Q: What does r2SCAN+rVV10 give for a Cl atom (in ClH2Si; bonded to Si) of reacted SiH2Cl2 (split into ClH2Si (on O) and Cl (on Al)) on hydroxylated (1-102) surface of α-Al$_{2}$O$_{3}$ with OH coverages of 4.1 nm⁻² (terminal) and 4.1 nm⁻² (bridging) (coverage 0.82 per nm²) (remark: other products may be lower)?
A: The Cl-Si bond distance is 2.07 angstrom and the height h above the top non-H atom of the adsorbate-free slab is 1.0 angstrom.

Q: What does r2SCAN+rVV10 give for a Cl atom (in Cl3Si; bonded to Si, and to Hf of the surface) of reacted SiCl4 (split into Cl3Si (on Hf and O) and Cl (on Hf)) on clean m-HfO$_{2}$(001) (coverage 0.95 per nm²) (remark: the surface is metastable, as it has a lower form; includes a rearrangement of the slab; other products may be lower)?
A: The Cl-Si bond distance is 2.08 angstrom, the Cl–Hf(surf) bond length is 2.91 angstrom and the height h above the top non-H atom of the adsorbate-free slab is 1.7 angstrom.

Q: What does r2SCAN+rVV10 give for a Cl atom (in ClSi; bonded to Si) of reacted SiHCl3 (split into ClSi (on Ta), H (on Ta) and 2 × Cl (on Ta)) on adsorbate-free Ta (110) facet (coverage 0.81 per nm²) (remark: other products may be lower)?
A: The Cl-Si bond distance is 2.07 angstrom and the height h above the top non-H atom of the adsorbate-free slab is 3.9 angstrom.

Q: What does r2SCAN+rVV10 give for a Cl atom (in Cl2HSi; bonded to Si, and to Ga of the surface) of reacted SiHCl3 (split into Cl2HSi (on Ga and N) and Cl (on Ga)) on bare GaN (10-10) substrate (coverage 1.01 per nm²) (remark: other products may be lower)?
A: The Cl-Si bond distance is 2.17 angstrom, the Cl–Ga(surf) bond length is 2.42 angstrom and the height h above the top non-H atom of the adsorbate-free slab is 2.1 angstrom.

Q: What does r2SCAN+rVV10 give for a Cl atom (bonded to Si, and to Si of the surface) of intact adsorbed Si2Cl6 on clean, dimerized Si$_{0.5}$Ge$_{0.5}$(100) with p(2x2) dimer buckling (coverage 0.82 per nm²) (remark: one random arrangement of the alloy; at best metastable, as a reacted form is lower)?
A: The Cl-Si bond distance is 2.34 angstrom, the Cl–Si(surf) bond length is 2.26 angstrom and the height h above the top non-H atom of the adsorbate-free slab is 1.4 angstrom.

Q: What does r2SCAN+rVV10 give for a Cl atom (in C2H6ClSi; bonded to Si, and to Ti of the surface) of reacted SiMe2Cl2 (split into C2H6ClSi (on Si and Ti) and Cl (on Ti)) on clean (001) face of TiSi$_{2}$ in the C54 structure (coverage 0.64 per nm²) (remark: the thin slab distorts; the surface is metastable, as it has a lower form; other products may be lower)?
A: The Cl-Si bond distance is 2.19 angstrom, the Cl–Ti(surf) bond length is 2.57 angstrom and the height h above the top non-H atom of the adsorbate-free slab is 2.6 angstrom.